First-principles data

Compound; Symmetry; Functional; Result
In3BiTe4; Immm, #71; r²SCAN+rVV10; heat of formation -0.3 eV per atom
GaPdCa2; R3m, #160; r²SCAN+rVV10; "wavelength of the reflectance dip 510 nm; reflectivity at the dip wavelength 49 %"
C16H22N2O5; P1, #1; r²SCAN+rVV10; "electron DOS mass m_de 4.5 mₑ; effective density of states in the conduction band at 300 K 2.4e+20 cm⁻³; energy of the next conduction band above the lowest one 0.82 eV; hole effective mass m_p* 9.5 mₑ; density of states effective mass of holes 7.0 mₑ; effective DOS N_v (T = 300 K) 4.7e+20 cm⁻³"
Fe4MnMo; F-43m, #216; r2SCAN; "interband imaginary permittivity ε″ at 0.5 eV 42; interband imaginary permittivity ε″ at 0.75 eV 44; interband imaginary permittivity ε″ at 1 eV 47; interband imaginary permittivity ε″ at 1.25 eV 36; interband imaginary permittivity ε″ at 1.5 eV 35; interband imaginary permittivity ε″ at 2 eV 35"
AlTiSc2; P4/mmm, #123; r2SCAN; calculated VBM–CBM gap 0.0 eV
Cs2B12Cl12; Fm-3, #202; r²SCAN+rVV10; "Cs-site V_zz 0.00 ×10²¹ V/m²; B-site V_zz 0.77 ×10²¹ V/m²; boron electric field gradient (EFG) asymmetry parameter 0.06; abs(C_Q) for B 0.752 MHz; highest ν_NQR(B) 0.376 MHz; Cl-site V_zz 23.5 ×10²¹ V/m²"
HgCsAsO4; P21/m, #11; r²SCAN with spin–orbit coupling; r2SCAN band gap with spin-orbit coupling 2.14 eV
Mo4WSc; C2/m, #12; r2SCAN; K_0 216 GPa